Simulation summary

BaPdAl4 (space group Pmma) by r²SCAN -> volume 22.0 Å³/atom
CaMnSiO4 (space group Pnma) by HSE06 -> volume 12.8 Å³/atom
Ti2NbO6 (space group P42/mnm) by PBE0 -> volume 10.9 Å³/atom
InGe63 (space group P-43m), no spin by r²SCAN -> volume 23.0 Å³/atom
Zr2B (space group P42/mnm) by r²SCAN -> volume 19.0 Å³/atom
LiCaNi2Ge2 (space group P-3m1) by r²SCAN -> volume 16.1 Å³/atom
Mg3Ir5B2 (space group Pbam) by r²SCAN -> volume 13.3 Å³/atom
Sc2ZrN3 (space group P-3m1) by r²SCAN -> volume 11.6 Å³/atom
Li2Mg3Cl8 (space group C2/m) by r2SCAN+rVV10 -> volume 20.7 Å³/atom
ZnCo3Fe8O16 (space group P-4m2) by r²SCAN -> volume 10.6 Å³/atom
Nb36Ga17C18As (space group P-6m2) by r²SCAN -> volume 14.4 Å³/atom
AgAlP2Se6 (space group C2) by r2SCAN+D4 -> volume 23.7 Å³/atom